First-principles data

r2SCAN+rVV10 run on Sc2TiO5 in Cmc21, no. 36, calcium incorporated on the scandium sublattice (Ca_Sc) (site 1 of 2), 1 in 12 finished: calculated largest eigenvalue gap in the neighborhood of the Fermi level = 2.353 eV, calculated energy gap between occupied and unoccupied states = 1.339 eV
DFT (PBEsol) run on Cs2Ca2H2ClF3 in Fmmm, no. 69 (remark: doubtful: the cell and its end members may not have kept one structure) finished: mixing energy relative to CsCaHF2 and CsCaHCl2 in the P4/mmm structure = 31.19 meV/atom
HSE06 hybrid DFT run on Sc3Si2 in P4/mbm, neutral Sc vacancy (4-fold site), 30-atom cell, Sc-rich (remark: doubtful: it includes the strain energy of another functional's geometry) finished: formation enthalpy = 2.7 eV
HSE06+D3(BJ) run on TaMo3Se8 in Pm, no. 6 finished: formation energy from the elements = -0.8 eV/atom
HSE06 hybrid DFT run on Hf2Ni3Cu4 in C2/m, no. 12, (0 0 1)-oriented surface, 6.0 Å film finished: electronic density of states near the Fermi level (within about 0.2 eV) = 0.607 states/eV per atom
HSE06 hybrid DFT run on CrIr5 in P-62m, no. 189, (10-10)-oriented surface, 4.1 Å film finished: magnetization M = 0.6 μB per atom
r2SCAN meta-GGA run on rock-salt titanium(IV) carbide, gadolinium incorporated on the titanium sublattice (Gd_Ti), 1 in 16 finished: electronic density of states near the Fermi level (within about 0.4 eV) = 0.157 states/eV per atom, spin polarization around the Fermi energy = 0.92 %, M_tot per cell = 6.87 Bohr magnetons, largest local spin magnetic moment μ_spin = 6.841 Bohr magnetons
HSE06 hybrid DFT run on BiIn3S6 in P21/m, no. 11, (0 1 0)-oriented surface, 7.7 Å film (remark: doubtful: it includes the strain energy of another functional's geometry) finished: surface energy σ = 0.3 J/m2
r2SCAN+D3(BJ) run on Ca2AlNbO6 in P21/c, no. 14, (0 1 0)-oriented surface, 8.1 Å film finished: CBM depth below vacuum = 3.0 eV
DFT (PBEsol) run on HfTi3Nb2N6 in P4/mmm, no. 123, sodium incorporated on the hafnium sublattice (Na_Hf), 1 in 4 finished: electronic density of states near the Fermi level (within about 0.4 eV) = 0.399 states/eV per atom
DFT (PBEsol) run on BiGaO3 in Pmc21, no. 26, magnesium incorporated on the bismuth sublattice (Mg_Bi), 1 in 6 finished: energy of substitution = -1.0 eV
r2SCAN meta-GGA run on La2Se2HF in P-6m2, Ti substituting for La (next to 3 H), 1 in 8 finished: lattice constant a = 4.135 angstrom, c-axis lattice parameter = 8.107 angstrom, average distance from the impurity site to the 3 nearest atoms = 1.945 angstrom, volume change per atom = -2.730 %
DFT (PBEsol) run on MgCd5Te6 in Cm, no. 8 finished: calculated band gap Eg = 0.9 eV
HSE06 hybrid DFT run on Ag2PbMnCl6 in R-3, neutral Ag vacancy, 30-atom cell finished: calculated largest eigenvalue gap in the neighborhood of the Fermi level = 3.780 eV, calculated energy gap between occupied and unoccupied states = 0.000 eV, M_tot per cell = 14 Bohr magnetons, largest local spin magnetic moment μ_spin = 4.549 Bohr magnetons
r2SCAN meta-GGA run on InGa6P7 in R3m, no. 160, lead incorporated on the gallium sublattice (Pb_Ga) (site 1 of 6), 1 in 18 finished: energy of substitution = 2.3 eV
r2SCAN meta-GGA run on CoNi in R-3m, no. 166, (0001)-oriented surface, 8.0 Å film finished: electronic density of states near the Fermi level (within about 0.2 eV) = 1.042 states/eV per atom, spin polarization around the Fermi energy = -73.87 %, largest local spin magnetic moment μ_spin = 1.912 Bohr magnetons
GAM run on Ca6MoO8 in Fm-3m, no. 225, neutral hydrogen at an interstitial site (H_i), 30-atom cell, from the pure elements (remark: doubtful: it includes the strain energy of another functional's geometry) finished: formation enthalpy = 0.6 eV
HSE06 hybrid DFT run on Ga2SSe2 in Imm2, no. 44, neutral gallium vacancy (V_Ga), 45-atom cell finished: calculated energy gap between occupied and unoccupied states = 0.842 eV, M_tot per cell = 1 Bohr magnetons, largest local spin magnetic moment μ_spin = 0.413 Bohr magnetons
DFT (PBEsol) run on Ti5MoZn4 in P4/mmm, no. 123, (1 1 0)-oriented surface, 6.7 Å film finished: electronic density of states near the Fermi level (within about 0.2 eV) = 1.160 states/eV per atom
r2SCAN meta-GGA run on SrHN in Pnma, no. 62 finished: lattice constant a = 7.534 angstrom, unit-cell edge length b = 3.946 angstrom, c-axis lattice parameter = 5.596 angstrom, mass per unit volume = 4.098 g cm⁻³, average nearest-neighbor distance ⟨dNN⟩ = 1.529 angstrom, smallest interatomic separation = 1.030 angstrom
DFT-LDA run on Ba2IrO4 in I4/mmm, no. 139 finished: electronic density of states near the Fermi level (within about 0.2 eV) = 0.538 states/eV per atom
TPSS run on SrCO3 in P21/m, (010) surface, 5.1 Å film finished: CBM depth below vacuum = 1.9 eV
PET-MAD-S 1.6 (machine-learned potential) run on TiTa2Si5Ge in C2, no. 5 finished: transverse elastic wave velocity in the polycrystal = 3.983 km s⁻¹, elastic Debye temperature θD = 536.6 K
DFT (PBEsol) run on NaAg2Bi3ZrS8 in C2/m, no. 12 finished: formation energy from the elements = -0.6 eV/atom
HSE06 hybrid DFT run on A15 Nb3Au, zinc incorporated on the niobium sublattice (Zn_Nb), 1 in 24 finished: electronic density of states near the Fermi level (within about 0.4 eV) = 0.882 states/eV per atom
HSE03 run on MgLaIrSi2 in I-4m2, no. 119 finished: calculated band gap Eg = 0.0 eV
N12 run on Ti3Nb2C4 in C2/m, no. 12, (0 0 1)-oriented surface, 6.5 Å film finished: electronic density of states near the Fermi level (within about 0.2 eV) = 0.811 states/eV per atom
PET-OMat-S (machine-learned potential) run on V2Se3 in P21/m, no. 11, (0 1 0)-oriented surface, 8.2 Å film finished: surface energy σ = 0.6 J/m2
DFT-LDA run on NaCl-type indium(II) telluride, zinc incorporated on the indium sublattice (Zn_In), 1 in 16 (remark: doubtful: it includes the strain energy of another functional's geometry) finished: energy of substitution = 0.5 eV
r2SCAN+D3(BJ) run on Mo2VSe5Te in Cm finished: formation energy from the elements = -0.7 eV/atom
DFT (PBEsol) run on Sc5Si3 in I4/mcm, no. 140, (1 0 1)-oriented surface, 9.5 Å film finished: electronic density of states near the Fermi level (within about 0.2 eV) = 1.089 states/eV per atom
HISS run on CaMg2PBi in P3m1, no. 156, (11-20)-oriented surface, 4.5 Å film finished: CBM depth below vacuum = 2.9 eV